When Li3NaTe2 in P-4m2, No. 115 is calculated with TASK, the directionally averaged hole effective mass (harmonic mean) is 0.697 mₑ.
When GaNaI4 in I-4, No. 82 is calculated with DFT-PBEsol, the directionally averaged hole effective mass (harmonic mean) is 1.060 mₑ, the VRH shear modulus G is 0.69 GPa, the polycrystalline Young's modulus (Hill) is 1.99 GPa, the C11 is 5.85 GPa and the C12 is 5.01 GPa.
We ran DFT-PBEsol on ZnHgMg4O6 in C2/m, No. 12 (remark: doubtful) and found that its directionally averaged hole effective mass (harmonic mean) is 1.906 mₑ.
We ran DFT-PBEsol on Be2Zn4Se4STe in P1 and found that its directionally averaged hole effective mass (harmonic mean) is 0.342 mₑ, its VRH shear modulus G is 33.28 GPa, its polycrystalline Young's modulus (Hill) is 85.61 GPa, its ν_VRH is 0.286 and its speed of sound (longitudinal, polycrystalline) is 4.698 km s⁻¹.
We ran MS-PBEl on TaAlBa2O6 in P4/mmm, No. 123 (remark: doubtful) and found that its directionally averaged hole effective mass (harmonic mean) is 1.424 mₑ.
When Zn3S2Te in I-4m2, No. 119 is calculated with rMGGAC (remark: doubtful), the directionally averaged hole effective mass (harmonic mean) is 0.395 mₑ.
When AlGa3P3Sb in Amm2, No. 38 is calculated with TASK, the directionally averaged hole effective mass (harmonic mean) is 0.246 mₑ.
When Zn3PbSe3Te in Pmm2, No. 25 is calculated with DFT-r2SCAN (remark: doubtful), the directionally averaged hole effective mass (harmonic mean) is 0.343 mₑ.
When Cd2Mg2KSb3 in R-3m, No. 166 is calculated with DFT-r2SCAN, the directionally averaged hole effective mass (harmonic mean) is 0.124 mₑ.
We ran DFT-r2SCAN on InLaOTe2 in Aem2, No. 39 and found that its directionally averaged hole effective mass (harmonic mean) is 0.446 mₑ and its maximum zone-centre vibrational frequency of the computational cell is 462.5 1/cm.
We ran BEEF-vdW on BaIn2Te2Se2 in C2 (remark: doubtful) and found that its directionally averaged hole effective mass (harmonic mean) is 0.919 mₑ.
When ScAlCl6 in C2 is calculated with r2SCAN+D3(BJ)-ATM+SOC, the directionally averaged hole effective mass (harmonic mean) is 1.636 mₑ.
When SrLaAsS in R3m is calculated with DFT-r2SCAN, the directionally averaged hole effective mass (harmonic mean) is 0.628 mₑ.
When Cd4MgBeS2Se4 in Cm is calculated with r2SCAN+rVV10, the directionally averaged hole effective mass (harmonic mean) is 0.386 mₑ and the ΔE_mix vs. P3m1 Cd2BeSSe2 and P3m1 Cd2MgSSe2 is -0.971 meV/atom.
When AlGaSc2N4 in P3m1, No. 156 is calculated with v2-sregTM, the directionally averaged hole effective mass (harmonic mean) is 3.542 mₑ.
We ran r2SCAN+D4 on RbK3I4 in Cmmm, No. 65 and found that its directionally averaged hole effective mass (harmonic mean) is 1.106 mₑ.